Computed values

wurtzite GaN [P63mc], As on N's site next to B on Ga's site, charge +1, spin 1/2, about Cs symmetry, nucleus: Ga with 3 N at 1.92 to 1.93 Å and 1 As at 2.31 Å, 2.31 Å from the atom with the most spin by HSE06 hybrid DFT => quadrupole coupling eQVzz/h of ⁶⁹Ga 18.3 MHz, field-gradient asymmetry η 0.20, net spin on the atom (in its Voronoi cell) 0.013 electrons, net s spin on the atom (in its PAW sphere) -0.002 electrons, net p spin on the atom (in its PAW sphere) 0.003 electrons, net d spin on the atom (in its PAW sphere) 0.005 electrons